Task: estimate the PBEsol result for Ta5RhPt4 (P4/mmm).
Answer: C33 472.6 GPa, C44 159.3 GPa, Hill-averaged Poisson ratio 0.301, longitudinal sound speed in the polycrystalline material 4.797 km/s, polycrystalline transverse sound velocity 2.558 km/s and Debye temperature (elastic) 339.2 K

Q: What does PBEsol give for BaAu2GaGe (I-4m2)?
A: The C33 is 96.65 GPa, the C44 is 34.80 GPa and the Hill-averaged Poisson ratio is 0.343.

Task: estimate the PBEsol result for Hf3RuZn2 (P4/mmm).
Answer: C33 179.4 GPa, C44 81.77 GPa, Hill-averaged Poisson ratio 0.310, longitudinal sound speed in the polycrystalline material 4.350 km/s, polycrystalline transverse sound velocity 2.283 km/s and Debye temperature (elastic) 295.5 K

Q: What does PBEsol give for Ti2In3 (P4/m)?
A: The C33 is 148.2 GPa, the C44 is 72.40 GPa, the Hill-averaged Poisson ratio is 0.265, the longitudinal sound speed in the polycrystalline material is 4.755 km/s, the polycrystalline transverse sound velocity is 2.689 km/s and the Debye temperature (elastic) is 332.3 K.

Q: What does PBEsol give for CsLiSnCl6 (P312)?
A: The C33 is 20.19 GPa, the C44 is 6.35 GPa, the Hill-averaged Poisson ratio is 0.314, the longitudinal sound speed in the polycrystalline material is 2.788 km/s, the polycrystalline transverse sound velocity is 1.452 km/s and the Debye temperature (elastic) is 153.4 K.

Q: What does PBEsol give for Mg2Sc2Pt3 (R-3m)?
A: The C33 is 154.2 GPa, the C44 is 40.25 GPa, the Hill-averaged Poisson ratio is 0.332, the longitudinal sound speed in the polycrystalline material is 4.169 km/s, the polycrystalline transverse sound velocity is 2.090 km/s and the Debye temperature (elastic) is 265.2 K.

Q: What does PBEsol give for Nb2Co3Sn (P63/mmc)?
A: The C33 is 360.6 GPa, the C44 is 61.52 GPa, the Hill-averaged Poisson ratio is 0.337, the longitudinal sound speed in the polycrystalline material is 5.837 km/s, the polycrystalline transverse sound velocity is 2.896 km/s and the Debye temperature (elastic) is 402.6 K.

Task: estimate the r2SCAN result for Ti2NiSi2 (P4/mbm).
Answer: C33 254.8 GPa, C44 137.0 GPa, Hill-averaged Poisson ratio 0.234, longitudinal sound speed in the polycrystalline material 7.910 km/s, polycrystalline transverse sound velocity 4.660 km/s and Debye temperature (elastic) 642.0 K

Task: estimate the PBEsol result for Sc4InSnC2 (P-6m2).
Answer: C33 185.5 GPa, C44 51.70 GPa, Hill-averaged Poisson ratio 0.232, longitudinal sound speed in the polycrystalline material 5.916 km/s, polycrystalline transverse sound velocity 3.495 km/s and Debye temperature (elastic) 440.6 K

Task: estimate the PBEsol result for HfTiSi (P-62m).
Answer: C33 207.7 GPa, C44 116.9 GPa, Hill-averaged Poisson ratio 0.245, longitudinal sound speed in the polycrystalline material 5.754 km/s, polycrystalline transverse sound velocity 3.345 km/s and Debye temperature (elastic) 431.7 K

Task: estimate the HSE06 result for Ca2Ir4InGe3 (P-4m2).
Answer: C33 206.7 GPa, C44 36.60 GPa and Hill-averaged Poisson ratio 0.364

Q: What does PBEsol give for La5Au (P4/mmm)?
A: The C33 is 42.89 GPa, the C44 is 25.87 GPa, the Hill-averaged Poisson ratio is 0.264, the longitudinal sound speed in the polycrystalline material is 2.732 km/s, the polycrystalline transverse sound velocity is 1.547 km/s and the Debye temperature (elastic) is 163.0 K.

Task: estimate the PBEsol result for TiCu2Ge (P4/mmm).
Answer: C33 187.9 GPa, C44 73.47 GPa and Hill-averaged Poisson ratio 0.310

Task: estimate the PBEsol result for TaNi4Al5 (P4/mmm).
Answer: C33 219.9 GPa, C44 127.0 GPa, Hill-averaged Poisson ratio 0.283, longitudinal sound speed in the polycrystalline material 6.309 km/s, polycrystalline transverse sound velocity 3.472 km/s and Debye temperature (elastic) 494.8 K

Q: What does r2SCAN give for VIr3 (P63/mmc)?
A: The C33 is 694.7 GPa, the C44 is 168.0 GPa, the Hill-averaged Poisson ratio is 0.255, the longitudinal sound speed in the polycrystalline material is 5.735 km/s, the polycrystalline transverse sound velocity is 3.287 km/s and the Debye temperature (elastic) is 453.5 K.

Q: What does PBEsol give for TiPt7 (I4/mmm)?
A: The C33 is 373.4 GPa, the C44 is 112.0 GPa, the Hill-averaged Poisson ratio is 0.345, the longitudinal sound speed in the polycrystalline material is 4.518 km/s, the polycrystalline transverse sound velocity is 2.196 km/s and the Debye temperature (elastic) is 298.4 K.

Task: estimate the PBEsol result for Zr3Fe2Au (P4/mmm).
Answer: C33 227.4 GPa, C44 45.68 GPa, Hill-averaged Poisson ratio 0.371, longitudinal sound speed in the polycrystalline material 4.737 km/s, polycrystalline transverse sound velocity 2.142 km/s and Debye temperature (elastic) 282.0 K

Q: What does PBEsol give for Zr3NbAl2C2 (P3m1)?
A: The C33 is 242.8 GPa, the C44 is 108.1 GPa, the Hill-averaged Poisson ratio is 0.218, the longitudinal sound speed in the polycrystalline material is 6.973 km/s, the polycrystalline transverse sound velocity is 4.186 km/s and the Debye temperature (elastic) is 544.5 K.

Q: What does PBEsol give for Mg2Pt3Si (R-3m)?
A: The C33 is 310.6 GPa, the C44 is 49.25 GPa, the Hill-averaged Poisson ratio is 0.305, the longitudinal sound speed in the polycrystalline material is 4.803 km/s, the polycrystalline transverse sound velocity is 2.542 km/s and the Debye temperature (elastic) is 336.4 K.

Q: What does PBEsol give for VNbCSn (P-6m2)?
A: The C33 is 277.5 GPa, the C44 is 102.0 GPa, the Hill-averaged Poisson ratio is 0.279, the longitudinal sound speed in the polycrystalline material is 6.053 km/s, the polycrystalline transverse sound velocity is 3.354 km/s and the Debye temperature (elastic) is 458.0 K.

Task: estimate the PBEsol result for HfRh3Ge2 (P63/mmc).
Answer: C33 299.1 GPa, C44 71.37 GPa, Hill-averaged Poisson ratio 0.335, longitudinal sound speed in the polycrystalline material 5.191 km/s, polycrystalline transverse sound velocity 2.584 km/s and Debye temperature (elastic) 350.6 K

Task: estimate the vdW-DF-C09 result for ScInSnF6 (P3).
Answer: C33 26.76 GPa, C44 15.75 GPa and Hill-averaged Poisson ratio 0.293

Q: What does LDA give for Cs2ZnSnSe4 (I-42m)?
A: The C33 is 89.63 GPa, the C44 is 11.55 GPa, the highest zone-center phonon frequency of the computed cell is 244.2 1/cm, the Hill-averaged Poisson ratio is 0.284, the longitudinal sound speed in the polycrystalline material is 2.947 km/s and the polycrystalline transverse sound velocity is 1.620 km/s.

Q: What does PBEsol give for TlMnAsI6 (P312)?
A: The C33 is 15.58 GPa, the C44 is 8.27 GPa, the maximum local spin moment is 4.420 μ_B, the Hill-averaged Poisson ratio is 0.317, the longitudinal sound speed in the polycrystalline material is 2.208 km/s and the polycrystalline transverse sound velocity is 1.144 km/s.